Computed values

r2SCAN meta-GGA predicts that Ge3Si (P-4m2) has a computed Eg of 0.54 eV.
HSE06@PBE predicts that C2SiZr (R3m) has a computed Eg of 1.78 eV.
GGA-PBEsol gives HfZrO4 (Pc) (-0.8% uniaxial strain along [001]) a computed Eg of 3.92 eV.
rev-vdW-DF2 predicts that C3Ge2Si3Sn2 (P3m1) has a computed Eg of 0.00 eV.
PBE0@PBE gives TaNbO5 (tantalum niobium oxide) (Pmc21) (-2.25% equibiaxial strain in (001)) a computed Eg of 5.42 eV.
DFT-LDA gives CoGeIrSi (P21) (-2% [001] uniaxial strain) a computed Eg of 0.00 eV.
In the lab, Cu2O (Pn-3m) shows a band gap of 2.1 eV (direct). HSE06 hybrid DFT gives cuprite dicopper oxide a computed Eg of 1.95 eV.
GGA-PBEsol gives Ga2AlSbAs2 (Cm) (+2% biaxial strain in the (001) plane, other dimensions held) a computed Eg of 0.33 eV.
B3LYP gives Sn3ZnO4 (tin zinc oxide) (Pmm2) (ordered Pmm2 structure with 35% unlike-atom pairs) a computed Eg of 1.74 eV.
GGA-PBEsol predicts that W2AuAl5 intermetallic (P4/mmm) (+1.5% equibiaxial strain in (001)) has a computed Eg of 0.00 eV.
DFT-LDA gives a 2D form of S2Te2VW (constrained to the WMoS2Te2 lattice) a computed Eg of 0.00 eV.
HSE06@PBE predicts that O8Si3Sn (Fmm2) has a computed Eg of 5.24 eV.
GGA-PBE gives cubic perovskite CsCaBr3 (Pm-3m) (at 3 GPa) a computed Eg of 4.70 eV.
rSCAN predicts that Al2BN3 (P3m1) has a computed Eg of 3.67 eV.
HSE06 hybrid DFT gives In3Al2As5 (indium aluminum arsenide) (R3m) a computed Eg of 1.02 eV.
HSE06@PBE predicts that magnesium aluminum oxide spinel (Fd-3m) (-1.5% equibiaxial strain in (001)) has a computed Eg of 7.19 eV.
In experiments on unstrained SiO2 (amorphous, fused silica), the band gap is 9.0 eV (298 K). r2SCAN meta-GGA predicts that high quartz (silicon dioxide) (+1.5% equibiaxial strain in (11-20)) has a computed Eg of 5.85 eV.
When Si0.5Ge0.5 (alloy, amorphous) is measured, the optical gap is 1.43 eV (film, hydrogenated a-Si,Ge:H, about 50 at.% Ge, magnetron sputtered, Tauc plot). WC predicts that SiGe (P3m1) has a computed Eg of 0.35 eV.
HSE06 hybrid DFT predicts that In2PAs (P-4m2) has a computed Eg of 0.72 eV.
In experiments on Al0.25Ga0.75N (alloy, amorphous), the optical gap is 4.1 eV (film, from transmission cutoff near 300 nm, UV-visible transmission). GLLB-SC predicts that AlGa3N4 (aluminum gallium nitride) (Cm) ([001], [010] shear strain component = +4.5%) has a computed Eg of 3.95 eV.
GFN1-xTB (tight binding) gives a sheet of Mo2SSe3 (+1.5% biaxial strain in its plane) a computed Eg of 1.06 eV.
AM05 predicts that MgCr4O8 (magnesium chromium oxide) (F-43m) ((001)-layered antiferromagnetic order) has a computed Eg of 0.00 eV.
GGA-PBEsol gives Li2TaO2 (lithium tantalum oxide) (P-3m1) ([010], [100] shear strain component = +4.5%) a computed Eg of 0.00 eV.
HSE06@PBE gives AgBrCl3Li3 (I4mm) (+2% [110] uniaxial strain) a computed Eg of 3.65 eV.